First-principles data

AlBiLaO6Sc (#146), shear strain of +1.8% between the [11-20] and [1-100] directions by GGA-PBE → E_strain 0.982 meV per atom, shear stress 1.306 GPa
C2SiTi (#156), under biaxial strain of +0.8% in the (11-20) plane by LDA → E_strain 1.351 meV per atom, avg. in-plane stress (+ = tension) 2.493 GPa